Relaxed structures from a DFT study of these cases:
- an O vacancy with 2 N in place of 2 O beside it near the interface of amorphous Al2O3 on ZnO(11-20)
- an O vacancy near the interface of amorphous Al2O3 on ZnO(11-20)

They can include metastable forms and reference structures, such as a clean host or a free molecule. Learned potentials proposed many of the starting structures, and made any amorphous part.

A periodic cell (Al50N2O136Zn64, charge +3, net moment 1 μB), relaxed in HSE06:
252
Lattice="11.2082 0 0 0 10.4233 0 0 0 24.4161" pbc="T T T"
Zn 7.561 2.374 0.302
O 3.93 7.118 0.542
O 9.611 1.697 0.604
Zn 3.834 5.117 0.63
O 7.549 10.02 0.572
Zn 9.561 10.142 0.557
Zn 1.879 2.573 0.815
O 1.889 4.576 0.793
O 9.464 7.207 0.829
Zn 1.982 7.888 0.762
Zn 7.648 7.914 0.83
O 1.99 9.792 0.773
Zn 3.742 0.022 0.938
O 3.795 2.03 0.86
Zn 9.4 5.195 0.89
O 7.615 4.408 1.016
O 6.751 2.055 2.207
Zn 6.732 0.082 2.307
Zn 10.374 2.488 2.263
O 4.747 4.628 2.312
Zn 4.822 7.802 2.26
O 10.392 9.746 2.304
O 4.884 9.784 2.344
Zn 1.05 10.372 2.34
O 1.049 1.937 2.413
Zn 4.894 2.657 2.392
O 10.418 4.494 2.369
O 1.136 7.167 2.44
O 6.7 7.211 2.382
Zn 10.493 7.793 2.408
Zn 1.056 5.216 2.482
Zn 6.574 5.271 2.459
O 9.5 1.963 3.933
Zn 7.645 2.607 3.88
O 3.95 7.206 3.932
O 7.64 9.809 3.908
Zn 9.514 10.408 3.926
O 3.946 1.978 3.97
Zn 2.061 2.569 3.983
O 2.051 4.548 4.008
O 7.62 4.594 3.969
Zn 3.886 5.23 3.989
Zn 9.5 5.186 3.989
O 9.517 7.161 4
Zn 2.082 7.842 4.011
Zn 7.662 7.833 3.997
O 2.065 9.81 3.965
Zn 3.936 10.415 3.973
O 6.753 1.998 5.545
Zn 10.484 2.596 5.513
O 10.481 9.791 5.534
Zn 1.138 0.002 5.574
Zn 6.75 0.015 5.551
O 1.141 1.979 5.623
Zn 4.882 2.623 5.574
O 4.875 4.604 5.581
O 10.48 4.576 5.572
Zn 1.139 5.211 5.615
Zn 6.74 5.222 5.626
O 1.155 7.19 5.631
O 6.758 7.198 5.63
Zn 4.889 7.823 5.561
Zn 10.494 7.815 5.581
O 4.891 9.799 5.571
Zn 9.571 0.007 7.144
Zn 7.712 2.62 7.142
Zn 3.971 0.018 7.176
O 3.979 2 7.214
O 9.574 1.986 7.162
Zn 2.111 2.62 7.204
O 2.123 4.595 7.201
O 7.703 4.602 7.238
Zn 3.984 5.234 7.22
Zn 9.567 5.236 7.17
O 3.993 7.214 7.224
O 9.579 7.208 7.229
Zn 2.121 7.839 7.211
Zn 7.713 7.835 7.225
O 2.105 9.816 7.182
O 7.705 9.812 7.167
Zn 10.547 2.649 8.706
Zn 1.176 0.046 8.772
Zn 6.8 0.026 8.776
O 6.825 2.01 8.815
Zn 4.958 2.649 8.778
O 4.959 4.625 8.841
O 10.539 4.62 8.776
Zn 1.209 5.242 8.797
Zn 10.557 7.841 8.798
Zn 4.961 7.859 8.807
O 4.939 9.834 8.788
O 10.528 9.816 8.765
O 1.201 2.031 8.89
Zn 6.812 5.249 8.868
O 1.216 7.221 8.875
O 6.832 7.223 8.913
Zn 9.595 0.028 10.343
Zn 4.001 0.073 10.369
O 9.609 2.013 10.359
O 4.092 2.059 10.445
Zn 2.241 2.664 10.427
Zn 7.763 2.702 10.363
O 2.228 4.638 10.374
Zn 9.59 5.245 10.352
Zn 2.248 7.897 10.392
O 7.744 9.796 10.409
O 2.146 9.86 10.358
Zn 4.102 5.271 10.472
O 4.108 7.247 10.484
O 9.643 7.217 10.475
Zn 7.772 7.824 10.504
O 7.722 4.669 10.562
Zn 10.769 2.496 11.772
O 10.685 4.517 11.828
Zn 1.314 5.336 11.944
Zn 6.789 0.028 11.959
Zn 10.598 7.884 12.02
O 4.962 9.842 11.971
O 10.562 9.939 11.986
O 6.872 2.059 12.061
Zn 4.956 2.696 12.106
O 1.321 7.331 12.126
Zn 1.299 10.386 12.053
O 1.366 1.952 12.213
O 5.032 4.715 12.205
Zn 4.985 7.838 12.155
Zn 7.003 5.192 12.359
O 6.949 7.232 12.418
O 2.438 4.349 13.246
O 2.633 9.556 13.226
O 3.806 1.713 13.361
O 3.774 6.925 13.444
O 9.343 1.479 13.454
Al 7.807 2.364 13.523
Al 10.191 4.588 13.521
O 7.752 9.779 13.536
Al 4.144 10.408 13.527
N 8.342 4.161 13.576
Al 2.289 7.891 13.56
Al 9.644 9.977 13.593
Al 2.324 2.607 13.66
Al 3.983 5.165 13.663
Al 7.852 7.979 13.761
N 9.692 8.047 13.785
O 0.073 3.267 14.141
O 0.215 5.753 14.11
O 11.107 0.152 14.601
O 5.307 9.896 14.643
Al 10.576 1.796 14.684
O 4.792 4.071 14.803
O 6.838 1.838 14.875
O 8.991 4.562 14.914
Al 10.909 7.234 14.873
O 1.214 8.172 14.995
Al 1.225 4.593 15.125
Al 6.802 0.019 15.307
O 2.2 3.08 15.444
O 7.511 7.542 15.472
O 2.746 5.564 15.571
Al 0.976 9.794 15.786
O 8.662 10.006 15.834
O 2.349 0.348 15.864
Al 5.986 3.079 15.911
Al 3.602 4.022 16.161
O 6.677 4.785 16.235
O 9.917 2.1 16.273
Al 6.367 6.517 16.426
O 4.942 7.551 16.404
Al 9.694 3.864 16.479
O 0.044 4.674 16.491
O 10.235 7.117 16.465
Al 8.87 8.255 16.454
O 4.395 2.515 16.777
Al 3.413 6.626 17.011
Al 9.562 0.522 17.074
Al 3.198 1.23 17.072
O 6.323 10.289 17.053
O 11.001 9.866 17.226
O 7.012 2.636 17.349
O 4.311 5.134 17.471
O 1.672 6.711 17.637
Al 4.981 8.952 17.689
Al 0.088 5.941 17.848
Al 7.197 4.465 17.908
O 8.976 4.345 18.01
O 3.921 10.326 18.021
O 7.059 6.445 18.072
Al 6.943 1.099 18.193
O 8.809 8.619 18.151
O 3.746 7.765 18.445
O 8.664 0.788 18.538
O 2.127 1.489 18.557
Al 10.753 8.954 18.826
O 2.661 4.034 19.024
Al 7.493 7.876 19.037
Al 4.366 4.401 19.081
O 0.201 4.58 19.058
O 10.689 7.168 19.113
Al 2.164 7.54 19.119
Al 1.228 2.951 19.203
O 6.101 4.03 19.244
O 6.07 8.927 19.2
O 10.784 2.24 19.331
O 1.429 9.133 19.268
Al 2.7 10.381 19.307
Al 9.852 3.831 19.562
O 6.24 1.31 19.899
Al 9.599 1.201 20.129
O 8.553 2.703 20.28
O 10.235 9.886 20.265
Al 6.864 2.99 20.482
O 2.041 6.506 20.475
Al 5.644 10.111 20.47
Al 9.805 6.791 20.619
O 8.113 7.506 20.619
O 3.841 10.178 20.715
O 4.154 4.647 20.839
Al 2.339 4.714 20.789
O 9.468 5.07 20.837
O 1.558 3.045 20.983
O 6.831 4.255 21.761
O 10.969 7.422 21.79
O 6.598 9.521 21.841
O 1.327 0.106 22.034
O 10.091 1.186 22.012
Al 10.805 9.94 21.982
Al 5.266 4.985 22.131
O 5.425 6.736 22.199
Al 1.569 7.016 22.154
Al 7.07 7.635 22.187
Al 1.586 1.901 22.268
Al 8.574 4.806 22.377
Al 3.081 10.031 22.387
O 1.928 5.233 22.467
O 2.892 8.19 22.542
O 3.256 1.52 22.737
O 8.379 6.556 22.886
O 8.697 3.286 23.228
Al 10.091 2.283 23.411
Al 4.54 7.845 23.419
O 10.116 9.127 23.403
Al 10.213 7.25 23.533
O 6.098 1.467 23.617
O 0.652 2.672 23.585
O 4.672 4.087 23.552
O 10.351 5.206 23.598
O 4.485 9.725 23.581
Al 6.327 10.058 23.59
Al 4.54 2.312 23.678
Al 0.884 5.062 23.828
O 6.368 8.166 23.842
O 0.853 6.944 23.937
